Calculated properties

PBEsol run on Pd2SiGe (P21, #4), uniaxial [010] strain of -3% (remark: doubtful: it relaxed to a cell whose proportions differ from the given one's by over 8%) finished: calculated band gap = 0.0 eV
PBEsol run on Pd4SiGe3 (Pm, #6) finished: density of states within about 0.2 eV of the Fermi level = 0.310 states/eV per atom